compound  space group  system  method  remark  result
As<sub>2</sub>B<sub>4</sub>PSb  Pmm2  -  PET-OMAD-S (machine-learned potential)  -  formation energy 0.01 eV/atom
In<sub>2</sub>PTe  Imma  at 8 GPa  PBEsol+D3(BJ)  -  calculated band gap 0.00 eV
Ca<sub>2</sub>CoCrO<sub>5</sub>  Cc  -  PBE+U  -  formation energy -2.53 eV/atom
barium metatitanate  Amm2  (010) in-plane biaxial strain of -3%  PBE  -  longest distance from Ba to its first shell of neighbours 2.969 Å; strain normal to the (010) plane 1.384 %
LaZrBr2  R3m  -1% biaxial strain in the (0001) plane  PBE+D3(BJ)  -  lattice constant a 3.652 Å; lattice constant c 29.52 Å; density 5.699 g/cm³; mean distance to the nearest neighbour 2.907 Å; shortest distance from Zr to its first shell of neighbours 2.778 Å; longest distance from Zr to its first shell of neighbours 2.778 Å
Pd<sub>2</sub>Sn<sub>2</sub>TiZr  P-4m2  at 2 GPa  HSE06  -  calculated band gap 0.77 eV
ilmenite-type LiTaO3  R-3  -  PBE  -  hole mass (harmonic mean over directions) 1.743 m_e
S<sub>7</sub>SeW<sub>4</sub>  Pm  uniaxially strained by +1% along [010]  PBE  -  calculated smallest direct gap 1.389 eV
Ag3Cu3Sn2  Pmm2  -  LDA  -  formation energy 0.07 eV/atom
O<sub>9</sub>Pb<sub>3</sub>SnTi<sub>2</sub>  Cm  uniaxially strained by +0.5% along [010]  LDA  doubtful: the cell may not be fully relaxed  volume 12.4 Å³/atom
AlAsGaSb  Pmm2  -  HSE06@PBE  doubtful: the step to a band edge, which was taken from another method's bands, may not hold here  calculated band gap 0.62 eV
lithium scandium oxide  P4<sub>1</sub>2<sub>1</sub>2  -  optB88-vdW  -  formation energy -3.20 eV/atom